Within r²SCAN, orthorhombic intermetallic WRuIr2 in Ama2 is found to have an interband ε_2 at 0.5 eV of 39, an interband ε_2 at 0.75 eV of 36, an interband ε_2 at 1 eV of 33, an interband ε_2 at 1.25 eV of 36, an interband ε_2 at 1.5 eV of 38 and an interband ε_2 at 2 eV of 34. Within r²SCAN+U+rVV10, orthorhombic CuMoTeO6 in P21212 is found to have a local magnetic moment on Cu of 0.74 μ_B. Within r²SCAN, monoclinic rubidium thallium erbium fluoride (Rb2TlErF6) in P21/c is found to have a m_e* along b of 1.4 mₑ, a m_e* at 4° from c of 1.6 mₑ and a conduction-band effective mass 4° off the bc-plane normal of 1.7 mₑ. Within r²SCAN, FeAsS in P21/c is found to have an electric field gradient V_zz at Fe of -5.84 ×10²¹ V/m², a η of the EFG at Fe of 0.26, an electric field gradient V_zz at As of 24.4 ×10²¹ V/m², a η of the EFG at As of 0.22, a magnitude of the As quadrupole coupling constant of 183 MHz and a frequency of the uppermost As NQR line of 92.4 MHz. tetragonal strontium manganese gallium phosphide (SrMnGaP) in P4/nmm was studied in r²SCAN+rVV10, where its electric field gradient V_zz at Sr equals -4.88 ×10²¹ V/m², its η of the EFG at Sr equals 0.00, its magnitude of the Sr quadrupole coupling constant equals 36.0 MHz, its frequency of the uppermost Sr NQR line equals 6.00 MHz, its electric field gradient V_zz at Mn equals 1.63 ×10²¹ V/m² and its η of the EFG at Mn equals 0.00. Within r²SCAN+rVV10, monoclinic C12H21NO in P21 is found to have a cell volume per atom of 7.6 Å³ per atom. Ca4IrZn in C2/c was studied in r²SCAN, where its ρλ along the worst axis equals 36.7 ×10⁻¹⁶ Ω m². Within r²SCAN+U, cubic radium cadmium neptunium oxide (Ra2CdNpO6) in Fm-3m is found to have an average Bader charge of Ra of 1.64 e, an average Bader charge of Cd of 1.33 e, an average Bader charge of Np of 2.74 e and an average Bader charge of O of -1.23 e.